First-principles data

Sr3Al3Ge2SbO14 (No. 150), lithium substitutional on strontium by r2SCAN with HSE06 band edges (remark: further charges may be stable) → photoluminescence linewidth at room temperature for recombination of a conduction-band electron with the defect in charge state 0 0.71 eV
Rb2Na3ReO6 (No. 12), praseodymium substitutional on sodium, site 4h at 0 0.17 0.5 by r2SCAN with HSE06 band edges (remark: further charges may be stable) → emission FWHM at room temperature for hole capture in charge state +1 0.65 eV